Simulation summary

When monoclinic Sb2O3 (antimony sesquioxide) [No. 14] (under biaxial strain of -3.6% in the (010) plane, other dimensions fixed) is calculated with rVV10, the total energy per atom referenced to zero strain is 20.40 meV per atom and the half-trace of the in-plane stress tensor (compression negative) is -5.892 GPa.
When B2NP [I-42d] (at 1.5 GPa) is calculated with HSE06, the computed direct band gap is 3.438 eV.
When wurtzite beryllium monosulfide (pressurized to 16 GPa) is calculated with HSE12s, the computed Eg is 4.11 eV. Measurements on BeS (F-43m) at ambient pressure find a band gap of 5.5 eV.
When CdSiN2 [I-42d] is calculated with r2SCAN50, the computed Eg is 5.95 eV.
When monoclinic PtMnTe4 [No. 10] is calculated with PBEsol+DMFT (remark: not the ground state), the largest local d moment surviving at long times in the paramagnet is 3.996 μB and the max. instantaneous d moment is 4.133 μB.
We ran PBEsol on trigonal IrNiCu [No. 156] and found that its B0 is 248 GPa.
When rhombohedral In2LuAlS6 [No. 146] (keeping the Y2LuAlS6 lattice) is calculated with LDA, the computed direct band gap is 1.486 eV.
We ran r2SCAN+D3(BJ) on monoclinic BiSb3Se4Te2 [No. 6] and found that its atomic volume is 29.5 Å³/atom.
When MgLu3N [Pm-3m] is calculated with LDA, the B0 is 93 GPa.
We ran r²SCAN on orthorhombic Nb4C3N [No. 65] (keeping the Hf4C3N lattice) and found that its mean nearest-neighbour distance is 2.260 Å and its average distance from the Nb site to its 6 nearest neighbors is 2.308 Å.
When rhombohedral InFBrI [No. 160] is calculated with rVV10, the frequency of the lowest Γ-point optical mode (negative values denote imaginary frequencies) is 45.41 cm^-1.
When tetragonal SnBiO2Cl [No. 107] (keeping the SnBiO2Br lattice) is calculated with TM, the computed Eg is 1.76 eV.
We ran r²SCAN on Ga7AsSb6 [R3m] and found that its E_f is -0.25 eV/atom.
We ran r²SCAN on monoclinic NbWVC3 [No. 8] and found that its electronic density of states near the Fermi level (within about 0.2 eV) is 0.570 states/eV per atom, its Drude plasma energy ħω_p averaged over directions is 3.507 eV and its direction-averaged ρλ is 12.70 10⁻¹⁶ Ω m².
When Li4HgN2 [R-3m] is calculated with PBEsol, the atomic volume is 10.9 Å³/atom.
We ran r²SCAN on orthorhombic La2GeSi [No. 38] and found that its theoretical density is 5.929 g/cc, its mean nearest-neighbour distance is 2.889 Å, its a is 4.056 Å, its unit cell dimension b is 4.622 Å, its cell length c is 11.31 Å and its average distance from the Ge site to its 2 nearest neighbors is 2.611 Å.
When TiTaSnSe6 [P3m1] is calculated with rVV10, the c33 is 44.94 GPa, the c44 is 10.40 GPa and the Poisson's ratio (Hill) is 0.266.
We ran PBEsol on monoclinic Ba3In2As3P [No. 5] (pressurized to 4 GPa) and found that its computed Eg is 0.83 eV.
We ran HSE06 on triclinic CsSiS3 [No. 2] (uniaxial strain ε = +0.75% along [100]) and found that its computed direct band gap is 3.541 eV.
When tetragonal Li2InGaSe4 [No. 121] is calculated with PBEsol, the computed Eg is 1.25 eV.
When orthorhombic Ta3Ru4Cu [No. 47] (uniaxial strain ε = +4.5% along [001]) is calculated with HSE06 (remark: without LO-TO splitting), the top zone-centre optical mode is 235 cm^-1.
When tetragonal LaPt4Zn2 [No. 139] (keeping the LaNi4Zn2 lattice) is calculated with HSE12+SOC, the computed Eg is 0.00 eV.
We ran PBEsol on monoclinic In4SbP3 [No. 8] (remark: without LO-TO splitting) and found that its top zone-centre optical mode is 308 cm^-1.
When tetragonal PbSi7C8 [No. 115] is calculated with r2SCAN+rVV10 (remark: doubtful), the harmonic mean of the directional hole effective masses is 0.797 m₀.